DFT results

hydroxylated α-Al2O3(0001), with 15.3 bridging OH per nm², O atom (bonded to C and Al; accepting 2 H bonds from O) of intact adsorbed AlMe2(OiPr), coverage 0.73 per nm² by r2SCAN ΔSCF on r2SCAN+rVV10 geometries (remark: its lab check passed, but had no case like this) -> O 1s XPS peak position on a binding-energy scale zeroed at the adsorbate-free surface's vacuum level and calibrated with one measured line 535.26 eV, ΔBE(O 1s) vs. the substrate peak 1.02 eV, ΔBE_initial(O 1s) vs. substrate peak 0.69 eV, ΔBE_final(O 1s) vs. substrate peak 0.33 eV
conversion of Ir(acac)(CO) to Ir(C$_2$H$_5$)(acac)I(CO) by vapor-phase oxidative addition of CH$_3$CH$_2$I, acac: acetylacetonate by transition-state theory with Eckart tunneling on r2SCAN-D4//ωB97X-D3(BJ) (remark: the same calculation in ωB97M-V missed its lab check on rates; overstated, as the saddle lies below the reactants; may be far slower at low pressure; backside and radical paths weren't searched) -> base-10 logarithm of the limiting high-pressure rate constant k$_∞$ in cm³ molecule⁻¹ s⁻¹ at 100 °C -9.7, base-10 logarithm of the limiting high-pressure rate constant k$_∞$ in cm³ molecule⁻¹ s⁻¹ at 200 °C -9.6, base-10 logarithm of the limiting high-pressure rate constant k$_∞$ in cm³ molecule⁻¹ s⁻¹ at 300 °C -9.8, base-10 logarithm of the limiting high-pressure rate constant k$_∞$ in cm³ molecule⁻¹ s⁻¹ at 400 °C -10.4
gaseous BH(OH)2, name: dihydroxyborane by ωB97M-V without VV10//ωB97X-D3(BJ) (remark: not checked against measurements) -> electronic contribution to the mean static polarizability 3.72 Å3
H interstitial in low-density amorphous InGaZnO$_4$ (4.75 g/cm³), sample #4, 168 atoms by DD-PBE0 (remark: a learned potential made the glass; the activation energy is too high, to judge by measurements) -> percolation barrier for migration, referenced to the deepest site, charge +1 1.63 eV
the gas-phase reaction ZrCl4(NH3) → ZrCl4 + NH3 by a collision-limit estimate on ωB97M(2)//PBE0-D3(BJ) (remark: not checked against measurements) -> upper bound on log10(k∞/s⁻¹) at 200 °C 6.6, upper bound on log10(k∞/s⁻¹) at 300 °C 8.4, upper bound on log10(k∞/s⁻¹) at 400 °C 9.6
aqueous cleavage of the Si-N bond of Si(OH)2-NH in the ring Si(OH)2NH(SiH2NH)2 (a cluster model of silicon nitride) by HF with H3O⁺, associative route in 1 M pre-associated etchant with 3 extra explicit solvent waters by ωB97M-V/C-PCM//B3LYP-D4 (remark: this method missed its lab check; no saddle was found, so a constrained structure stands in for it) -> ΔG(separated reactants → Si-N cleavage TS3) at 25 °C -30.7 kJ mol⁻¹
amorphous Ta2O5 with 4.7 OH per nm², reaction O-H* + Ru(EtCp)2 → O-Ru(EtCp)* + EtCpH (Ru(EtCp)2 = bis(ethylcyclopentadienyl)ruthenium) at a full inhibitor layer of ethanol (bound by EtOH + OH* → C2H5O* + H2O; 4.7 per nm²), less one molecule per cell,, 1.27 nm² cell by rev-vdW-DF2//r2SCAN+rVV10 (remark: not checked against measurements; one patch of a glass that a learned potential made; the slab has a lower form) -> energy of the adsorbed products relative to the separated reactants 0.72 eV, ΔE$_{rxn}$ (separated reactants → separated products) 1.34 eV
gaseous Sn(acac), name: (acetylacetonato)tin by binary-encounter-Bethe (BEB) theory on Hartree-Fock orbitals with an ωB97M-V threshold (remark: not checked against measurements) -> total electron-impact ionization cross section at 8 eV 0.926 Å², total electron-impact ionization cross section at 10 eV 1.66 Å², total electron-impact ionization cross section at 12 eV 2.66 Å², total electron-impact ionization cross section at 15 eV 4.22 Å², total electron-impact ionization cross section at 20 eV 7.57 Å², total electron-impact ionization cross section at 30 eV 12.7 Å²
In-Zn-O in the amorphous phase (In:Zn at. ratio 5:1), In atom (bonded to 6 O; 3.60 Å from the defect) at an O vacancy holding one H (charge +1; as H on metal; the missing O was bonded to 3 In and 1 Zn; nearest metals In at 2.0 Å, Zn at 2.5 Å, In at 2.6 Å, In at 2.8 Å and In at 3.0 Å) by HSE06 on r2SCAN geometries (remark: such values missed their lab check, which had only other elements; a learned potential made the glass; the sign means little, as η is near 1) -> quadrupole coupling constant C_Q of ¹¹⁵In -215 MHz
4H-carborundum, complex formed by a phosphorus atom occupying a carbon lattice site and hydrogen in an interstitial position, 4H polytype, charge 0, Cs symmetry, local vibrational mode: the 2nd highest of 3 by r2SCAN -> mode kinetic energy fraction on the defect H 0.94, polar angle θ of the displacement relative to c (defect H) 90 degrees
Mo(C$_6$H$_6$)(CO)* → Mo(C$_6$H$_6$)* + CO* on Mo(110) by harmonic transition-state theory on RPBE//rev-vdW-DF2 (remark: close to its periodic image, so may depend on the cell's size; an earlier saddle may be higher) -> log₁₀ of the forward rate constant k$_f$ (s⁻¹) at 200 °C 7.9, log₁₀ of the forward rate constant k$_f$ (s⁻¹) at 300 °C 8.9, log₁₀ of the forward rate constant k$_f$ (s⁻¹) at 400 °C 9.6
AlPt (#198), freestanding [100]-oriented nanowire, 0.48 nm in diameter,, 6-atom Al$_3$Pt$_3$ repeat unit by PBEsol + non-self-consistent spin-orbit coupling on rescaled r2SCAN geometries (remark: partly reconstructed from the ideal cut) -> g(E$_F$), electronic density of states per atom at the Fermi level 0.483 states/(eV atom)
pseudomorphic Zr film on the bare cubic TaN(100) surface by rev-vdW-DF2 (remark: the same calculation in r2SCAN+rVV10 missed its lab check on wetting; a layer relaxed to another structure in this method; a soft, vacancy-free slab, unlike the real crystal; the slab's layers can slide, which moves energies by 0.2 eV) -> layer 3 addition energy per atom, relative to the equilibrium bulk metal -0.15 eV
adsorbate-free Ir(111), C atom (in CH3; bonded to 3 H, and to Ir of the surface) of the adsorbed product of the step InMe3 → InMe2* + Me*, surface concentration Γ = 0.98 nm⁻² by r2SCAN ΔSCF on r2SCAN+rVV10 geometries (remark: its lab check passed, but had no case like this; the product may have lower forms) -> C 1s BE (vs. E$_F$, one-point calibration to experiment) 282.80 eV
H* + TaF$_2$* → HF* + TaF* on Al-terminated Al$_3$Ta(110) by harmonic transition-state theory on r2SCAN+rVV10//rev-vdW-DF2 (remark: the same calculation in rev-vdW-DF2 missed its lab check on barriers; the saddle is only one stage's, and another may be higher; DFT didn't follow the whole path) -> log10 of the forward rate coefficient in s⁻¹ per surface site at 200 °C, for unit coverages of the reactants -6.4, log10 of the forward rate coefficient in s⁻¹ per surface site at 300 °C, for unit coverages of the reactants -3.0, log10 of the forward rate coefficient in s⁻¹ per surface site at 400 °C, for unit coverages of the reactants -0.5, log10 of the reverse reaction rate per site in s⁻¹ at unit coverages and 300 °C 10.5
H_i in the interfacial region of SiO$_2$ on Si(110), 2.2 Å into the Si from interface 1, bonded to 2 Si at charge +1, bonded to 1 Si at charge -1 by TASK (remark: one site in one model; a metastable level in HSE06; the same calculation in HSE06 missed its lab check) -> 0/-1 CTL with respect to the VBM of Si 0.51 eV